Q: What does r2SCAN meta-GGA give for MgAg6Zn8 (R-3)?
A: The ħω_p is 5.92 eV, the rms band velocity at the Fermi level is 8.84 ×10⁵ m/s, the bulk resistivity × electron mean free path is 13.2 ×10⁻¹⁶ Ω m², the ω_p,min is 5.25 eV, the Drude plasma energy (maximum over directions) is 7.06 eV and the ρλ along the most favorable axis is 9.61 ×10⁻¹⁶ Ω m².

Q: What does r2SCAN meta-GGA give for Fe3Ni (P4/mmm)?
A: The ħω_p is 6.67 eV, the rms band velocity at the Fermi level is 5.63 ×10⁵ m/s, the bulk resistivity × electron mean free path is 7.79 ×10⁻¹⁶ Ω m², the ω_p,min is 6.09 eV, the Drude plasma energy (maximum over directions) is 6.94 eV and the ρλ along the most favorable axis is 6.51 ×10⁻¹⁶ Ω m².

Q: What does r2SCAN meta-GGA give for ZrNi4Zn (F-43m)?
A: The ħω_p is 2.93 eV, the rms band velocity at the Fermi level is 2.70 ×10⁵ m/s and the bulk resistivity × electron mean free path is 16.6 ×10⁻¹⁶ Ω m².

Q: What does r2SCAN meta-GGA give for CeIrSi (P213)?
A: The ħω_p is 1.75 eV, the rms band velocity at the Fermi level is 2.19 ×10⁵ m/s and the bulk resistivity × electron mean free path is 40.1 ×10⁻¹⁶ Ω m².

Task: estimate the r2SCAN meta-GGA result for LaAg2As2 (I4/mmm).
Answer: ħω_p 4.28 eV, rms band velocity at the Fermi level 5.93 ×10⁵ m/s, bulk resistivity × electron mean free path 17.2 ×10⁻¹⁶ Ω m², ω_p,min 3.11 eV, Drude plasma energy (maximum over directions) 5.98 eV and ρλ along the most favorable axis 9.61 ×10⁻¹⁶ Ω m²

Task: estimate the r2SCAN meta-GGA result for Y4ZrAg5 (P4/mmm).
Answer: ħω_p 4.26 eV, rms band velocity at the Fermi level 5.38 ×10⁵ m/s, bulk resistivity × electron mean free path 15.2 ×10⁻¹⁶ Ω m², ω_p,min 3.45 eV, Drude plasma energy (maximum over directions) 4.61 eV and ρλ along the most favorable axis 13.1 ×10⁻¹⁶ Ω m²

Task: estimate the r2SCAN meta-GGA result for UNi2Ge2 (I4/mmm).
Answer: ħω_p 3.41 eV, rms band velocity at the Fermi level 3.67 ×10⁵ m/s, bulk resistivity × electron mean free path 16.5 ×10⁻¹⁶ Ω m², ω_p,min 2.68 eV, Drude plasma energy (maximum over directions) 3.73 eV and ρλ along the most favorable axis 13.4 ×10⁻¹⁶ Ω m²

Task: estimate the r2SCAN meta-GGA result for Sc2TiCo2 (Immm).
Answer: ħω_p 2.61 eV, rms band velocity at the Fermi level 2.68 ×10⁵ m/s, bulk resistivity × electron mean free path 21.7 ×10⁻¹⁶ Ω m², ω_p,min 1.50 eV, Drude plasma energy (maximum over directions) 3.40 eV and ρλ along the most favorable axis 14.9 ×10⁻¹⁶ Ω m²

Q: What does r2SCAN+U give for KCr2O4 (P2/m)?
A: The ħω_p is 1.38 eV, the rms band velocity at the Fermi level is 1.48 ×10⁵ m/s, the bulk resistivity × electron mean free path is 44.8 ×10⁻¹⁶ Ω m², the ω_p,min is 0.21 eV, the Drude plasma energy (maximum over directions) is 1.79 eV and the ρλ along the most favorable axis is 29.4 ×10⁻¹⁶ Ω m².

Task: estimate the r2SCAN meta-GGA result for Rh2ZnAl (Fm-3m).
Answer: ħω_p 6.23 eV, rms band velocity at the Fermi level 8.64 ×10⁵ m/s and bulk resistivity × electron mean free path 11.4 ×10⁻¹⁶ Ω m²

Task: estimate the r2SCAN meta-GGA result for TaRu4Ga3 (I4/mmm).
Answer: ħω_p 4.72 eV, rms band velocity at the Fermi level 5.19 ×10⁵ m/s, bulk resistivity × electron mean free path 12.2 ×10⁻¹⁶ Ω m², ω_p,min 4.28 eV, Drude plasma energy (maximum over directions) 4.93 eV and ρλ along the most favorable axis 11.8 ×10⁻¹⁶ Ω m²

Task: estimate the r2SCAN meta-GGA result for VCrGaN (P-3m1).
Answer: ħω_p 1.89 eV, rms band velocity at the Fermi level 1.64 ×10⁵ m/s, bulk resistivity × electron mean free path 24.8 ×10⁻¹⁶ Ω m², ω_p,min 1.22 eV, Drude plasma energy (maximum over directions) 2.15 eV and ρλ along the most favorable axis 19.6 ×10⁻¹⁶ Ω m²